Computed values

crystal & space group & system & experimental value & theory & remark & surface energy γ [J/m2] \\
\hline
(0 1 0)-oriented M'-type YTaO₄ surface & - & 5.4 Å thick & - & DFT (LDA) & doubtful: it includes the strain energy of another functional's geometry & 0.98 \\
(0 0 1)-oriented tetragonal Cu4 S4 Ti1 surface & I4̄2m, no. 121 & 20.9 Å thick & - & WC & doubtful: it includes the strain energy of another functional's geometry & 0.33 \\
theta-Al2Cu & I4/mcm & (101) surface, 9.4 Å film & - & r2SCAN+D3(BJ) & doubtful: it includes the strain energy of another functional's geometry & 1.54 \\
(1 0 0)-oriented tetragonal Co1 Fe2 Ni1 surface & I4/mmm, no. 139 & 3.6 Å thick & - & DFT-PBE & - & 2.34 \\
(112̄0)-oriented rhombohedral In1 Na1 Se2 surface & R3̄m, no. 166 & 4.0 Å thick & - & vdW-DF & doubtful: it includes the strain energy of another functional's geometry & 0.23 \\
Sc2InN3 & P-3m1 & (10-10) surface, 8.4 Å film & - & PET-OMat-S+D3(BJ) (machine-learned potential) & - & 3.19 \\
MgO & Fm-3m & (110) surface, 10.5 Å film & MgO (Fm-3m): surface energy = 1.2 J/m² (298 K) & DFT-PBEsol & doubtful: it includes the strain energy of another functional's geometry & 2.53 \\
SnGeO4 & P21/c & (010) surface, 9.4 Å film & - & rigid-ion Morse (force field) & - & 2.08 \\
(112̄0)-oriented rhombohedral ordered GaP₀.₅Sb₀.₅ surface & R3̄m, no. 166 & 5.6 Å thick & - & RPBE+D3 & doubtful: it includes the strain energy of another functional's geometry & 0.73 \\
ScPdZn & Cmcm & (100) surface, 6.4 Å film & - & PET-MAD-S 1.6 (machine-learned potential) & - & 1.60 \\
(1 1 0)-oriented L21 TiRu₂Al surface & - & 17.0 Å thick & - & DFT-PBE & doubtful: it includes the strain energy of another functional's geometry & 2.37 \\
(1 0 0)-oriented matlockite-type YOCl surface & - & 5.9 Å thick & - & DFT (LDA) & doubtful: it includes the strain energy of another functional's geometry & 1.31 \\
PbSiC2 & R3m & (11-20) surface, 10.2 Å film & - & DFT-PBEsol & - & 1.35 \\
ilmenite-type LiTaO3 & R-3 & (0001) surface, 19.3 Å film & - & DFT (LDA) & doubtful: it includes the strain energy of another functional's geometry & 0.32 \\
(0 0 1)-oriented ullmannite-type NiSbSe surface & - & 6.0 Å thick & - & DFT (r2SCAN) & doubtful: it includes the strain energy of another functional's geometry & 0.52 \\
(1 1 0)-oriented orthorhombic Mo1 Re1 S2 Te2 surface & Imm2, no. 44 & 10.1 Å thick & - & DFT-PBEsol & - & 0.59 \\
(101̄0)-oriented trigonal Cd6 S3 Se2 Te1 surface & P31m, no. 157 & 13.0 Å thick & - & DFT-PBE & - & 0.24 \\
(1 0 0)-oriented tetragonal Bi2 O1 Sr4 surface & I4/mmm, no. 139 & 10.1 Å thick & - & MACE-MPA-0+D3(BJ) (machine-learned potential) & - & 0.80 \\
rutile GeO2 & P42/mnm & (001) surface, 4.4 Å film & - & MACE-MPA-0 (machine-learned potential) & - & 1.98 \\
(0001)-oriented corundum-type In₂S₃ surface & - & 11.7 Å thick & - & DFT-PBEsol & - & 0.20 \\
(1 0 0)-oriented tetragonal Au1 Ge1 Sc1 surface & P4/nmm, no. 129 & 7.1 Å thick & - & DFT-PBE & - & 0.79 \\
(101̄0)-oriented hexagonal LiI surface & - & 4.0 Å thick & - & TPSS & doubtful: it includes the strain energy of another functional's geometry & 0.08 \\
PtAl & P4/mmm & (110) surface, 13.7 Å film & - & DFT-PBE & - & 0.83 \\
TiSiO4 & Pmc21 & (010) surface, 15.3 Å film & - & DFT-PBEsol & - & 1.35 \\
(101̄0)-oriented wurtzite ZnSe surface & P6₃mc, no. 186 & 10.3 Å thick & ZnSe (F-43m): surface energy = 0.6 J/m² ((110) face, fracture energy, fracture experiments) & DFT-PBE & doubtful: it includes the strain energy of another functional's geometry & 0.27 \\
(112̄0)-oriented hexagonal Al3 Ir1 surface & P6₃/mmc, no. 194 & 4.3 Å thick & - & DFT (LDA) & - & 1.73 \\
(1 1 0)-oriented tetragonal Ag2 Al3 Ni1 surface & P4/mmm, no. 123 & 4.2 Å thick & - & PET-OMat-S (machine-learned potential) & - & 1.01 \\
(112̄0)-oriented rhombohedral Cd3 Hg1 Se1 Te3 surface & R3m, no. 160 & 6.8 Å thick & - & PET-MAD-S 1.6 (machine-learned potential) & - & 0.29 \\
(112̄0)-oriented rhombohedral As2 Ga5 P1 Sb2 surface & R3m, no. 160 & 6.2 Å thick & - & DFT (LDA) & doubtful: it includes the strain energy of another functional's geometry & 0.72 \\
(1 0 0)-oriented tetragonal Bi2 Pd1 surface & I4/mmm, no. 139 & 8.4 Å thick & - & DFT (r2SCAN) & doubtful: it includes the strain energy of another functional's geometry & 0.53 \\
(112̄0)-oriented trigonal Al1 As3 Ga2 surface & P3m1, no. 156 & 10.2 Å thick & - & SCAN & doubtful: it includes the strain energy of another functional's geometry & 0.77 \\
(1 0 0)-oriented orthorhombic Pd1 Pt1 Sn8 surface & C222, no. 21 & 12.9 Å thick & - & PET-OMat-S (machine-learned potential) & - & 0.63 \\